Simulation summary

Mg14CoFeO16 [P4/mmm] / r²SCAN+U / C11: 300 GPa / C12: 102 GPa / C13: 101 GPa / C33: 315 GPa / C44: 138 GPa / C66: 139 GPa
Rh₄Ga₃Si [No. 139] / r2SCAN / mean atoms-in-molecules (AIM) basin volume for Rh: 16.0 Å^3 / mean atoms-in-molecules (AIM) basin volume for Ga: 10.9 Å^3 / mean atoms-in-molecules (AIM) basin volume for Si: 10.4 Å^3
ScZr₂TiN₄ [No. 10] / r2SCAN / interband part of Im ε(ω) at a photon energy of 3 eV: 2.0 / interband part of Im ε(ω) at a photon energy of 5 eV: 6.8
RbLiSiH6 [P312] / r2SCAN / electric field gradient (EFG) Vzz at rubidium nuclei: -6.67 ×10²¹ V/m² / asymmetry parameter of the electric field gradient at Rb: 0.00 / Rb NQCC (absolute value): 21.5 MHz / Rb NQR frequency ν_NQR (highest line): 10.8 MHz / electric field gradient (EFG) Vzz at lithium nuclei: 0.043 ×10²¹ V/m² / asymmetry parameter of the electric field gradient at Li: 0.00
Si2BAs [I-42d] / r2SCAN / electron effective mass for density of states calculations: 0.66 m_0 / Nc at 300 K: 1.3e+19 per cm³ / splitting between the lowest and second-lowest conduction bands: 0.06 eV / effective mass (holes): 0.32 m_0 / valence band DOS mass: 0.86 m_0 / valence band effective density of states Nv at 300 K: 2e+19 per cm³
NaAcCd2O4 [I4/mmm] / r2SCAN / mean atoms-in-molecules (AIM) basin volume for Na: 7.7 Å^3 / mean atoms-in-molecules (AIM) basin volume for Cd: 15.6 Å^3 / mean atoms-in-molecules (AIM) basin volume for Ac: 20.2 Å^3 / mean atoms-in-molecules (AIM) basin volume for O: 14.5 Å^3
ZrCrSi [No. 129] / r2SCAN / nearest-neighbour Cr–Si distance: 2.57 Å / nearest-neighbour Zr–Si distance: 2.76 Å
Tl2Ba2S3 [C2/m] / r²SCAN+rVV10 / nearest-neighbour Tl–S distance: 2.85 Å / nearest-neighbour Ba–S distance: 3.09 Å